Calculated properties

We ran r2SCAN+rVV10 on the band of the Mo-C stretch of CH2 bonded to C and Mo (one mode per cell) at the reacting site after the step O-MoCl4* + AlEt3 → O-MoEtCl3* + AlEt2Cl (earlier: MoCl5 binds at O-H and loses Cl as HCl) on alpha-cristobalite SiO₂ (101) surface carrying 4.9 × 10¹⁴ single silanols/cm² (lateral cell size 1.6 nm²) (remark: the product may have lower forms) and found that its average interatomic distance in the bonds that stretch is 2.099 angstrom and its longitudinal Cartesian force constant between the bonded atoms is 9.5 eV/Å².